a-InGaZnO (In:Ga:Zn = 1:4:1), O atom (bonded to 1 In, 1 Ga and 1 Zn; 2.77 Å from the defect) at interstitial H (charge +1; as a hydroxyl; nearest metals Ga at 2.3 Å, Zn at 2.3 Å, Ga at 2.4 Å, Ga at 2.5 Å and In at 2.8 Å) by r2SCAN meta-GGA (remark: such values missed their lab check; a learned potential made the glass) -> quadrupole coupling C_Q of ¹⁷O 5.48 MHz, field-gradient asymmetry η 0.31
a-InGaZnO (In:Ga:Zn = 2:3:1), O atom (bonded to 2 In and 2 Ga; 3.11 Å from the defect) at an O vacancy (charge +2; the missing O was bonded to 2 In and 2 Zn; nearest metals In at 1.8 Å, Zn at 2.0 Å, Zn at 2.3 Å, In at 3.0 Å and Ga at 3.3 Å) by LAK on r2SCAN geometries (remark: such values missed their lab check; a learned potential made the glass) -> quadrupole coupling C_Q of ¹⁷O 2.25 MHz
a-InGaZnO (In:Ga:Zn = 2:1:2), O atom (bonded to 1 In, 1 Ga and 2 Zn at 1.98 to 2.19 Å), defect-free quenched configuration #5 by r2SCAN with semicore states (remark: such values missed their lab check; a learned potential made the glass) -> quadrupole coupling C_Q of ¹⁷O 2.38 MHz
a-InGaZnO (In:Ga:Zn = 1:1:4), O atom (bonded to 1 Ga and 2 Zn at 1.85 to 1.93 Å), defect-free quenched configuration #5 by r2SCAN with semicore states (remark: such values missed their lab check; a learned potential made the glass) -> quadrupole coupling C_Q of ¹⁷O 4.19 MHz